Computed values

When intermetallic CaIn2SnBi2 in Pmc21 is calculated with PET-MAD-S 1.6 (machine-learned potential) (remark: doubtful: it relaxed to a cell whose proportions differ from the given one's by over 8%), the volume is 30 Å³ per atom.
When Pt2SeSO8 in Amm2 is calculated with SevenNet-0 (machine-learned potential) (remark: doubtful: it relaxed to a cell whose proportions differ from the given one's by over 8%), the volume is 13 Å³ per atom.